Computed values

## Ag1 Au1 Ir4 Y6 in I4/mmm
rev-vdW-DF2 results
density of states within about 0.4 eV of the Fermi level: 0.576 states/eV per atom

## As1 Mn1 Ru2 in P4/mmm, spins up-up-down
LDA results
density of states within about 0.4 eV of the Fermi level: 0.772 states/eV per atom
spin polarisation near the Fermi level: 6.62 %
largest spin moment on one atom: 3.035 μB

## Hf3WO8 in P-4m2
PBEsol results
density of states within about 0.4 eV of the Fermi level: 0.313 states/eV per atom

## Ge1 Pd4 Pt4 Si3 in I4mm
PBEsol results
density of states within about 0.4 eV of the Fermi level: 0.217 states/eV per atom

## Cr1 Ni6 W1 in Pmm2, -2% uniaxial strain along [010]
vdW-DF2 results
density of states within about 0.4 eV of the Fermi level: 0.894 states/eV per atom
largest spin moment on one atom: 1.011 μB

## Au4 Mo1 in C2/m, +2% biaxial strain in the (010) plane
r2SCAN results
density of states within about 0.4 eV of the Fermi level: 0.530 states/eV per atom
largest spin moment on one atom: 2.217 μB

## Ca3 O7 W2 in I4/mmm
HSE06 results
density of states within about 0.4 eV of the Fermi level: 0.279 states/eV per atom

## Ge8SiC7 in P3m1
LDA+SOC results
density of states within about 0.4 eV of the Fermi level: 0.244 states/eV per atom

## ordered Pt<sub>3</sub>Al<sub>0.5</sub>In<sub>0.5</sub> in P4/mmm, P4/mmm order with 33% unlike pairs
WC results
density of states within about 0.4 eV of the Fermi level: 0.632 states/eV per atom

## Au1 Sb1 Sn1 in P-43m
MS0 results
remark: doubtful
density of states within about 0.4 eV of the Fermi level: 0.319 states/eV per atom

## Sc2GeTe in P63/mmc
LDA results
density of states within about 0.4 eV of the Fermi level: 0.293 states/eV per atom

## Ge2 Sb1 Se1 Te2 in Pm
WC results
density of states within about 0.4 eV of the Fermi level: 0.244 states/eV per atom

## Ga2 Y3 Zn1 in P4/mmm
LDA results
density of states within about 0.4 eV of the Fermi level: 0.608 states/eV per atom

## S3 Se5 V1 W3 in P3m1
GAM results
density of states within about 0.4 eV of the Fermi level: 0.226 states/eV per atom
spin polarisation near the Fermi level: -23.27 %
largest spin moment on one atom: 1.017 μB

## Au1 Ba6 Ni1 in P-31c, +0.75% shear strain between [1-100] and [0001]
HISS results
density of states within about 0.4 eV of the Fermi level: 0.760 states/eV per atom

## WTiSn2Se8 in C2/m, +1% biaxial strain in the (001) plane
r2SCAN results
remark: doubtful: the average over energy may be far from the value at the Fermi level itself, and can even change the other way
density of states within about 0.4 eV of the Fermi level: 0.458 states/eV per atom

## Nb1 S2 in C2/m
TASK results
density of states within about 0.4 eV of the Fermi level: 0.500 states/eV per atom

## Pd4 Tl3 in R-3
HSE06 results
density of states within about 0.4 eV of the Fermi level: 0.287 states/eV per atom

## Hf2 Ir1 Pd1 Si2 in Pmn2<sub>1</sub>
HSE06 results
density of states within about 0.4 eV of the Fermi level: 0.380 states/eV per atom

## Cu2 Ga2 S5 in P6<sub>3</sub>/mmc
LDA results
density of states within about 0.4 eV of the Fermi level: 0.460 states/eV per atom

## NbPt3S3Se5 in P3m1
LDA results
density of states within about 0.4 eV of the Fermi level: 0.316 states/eV per atom

## As1 P1 Se8 Ti2 in C2/m, -3.6% biaxial strain in the (001) plane, other dimensions held
LDA results
density of states within about 0.4 eV of the Fermi level: 0.367 states/eV per atom

## La4 Ni3 O10 Pt1 in P-1, -1% biaxial strain in the (001) plane
PBEsol results
density of states within about 0.4 eV of the Fermi level: 0.199 states/eV per atom
spin polarisation near the Fermi level: -28.25 %
largest spin moment on one atom: 1.265 μB

## CrV2WN4 in P3m1, P3m1 order with 9% unlike pairs
MS0 results
density of states within about 0.4 eV of the Fermi level: 0.572 states/eV per atom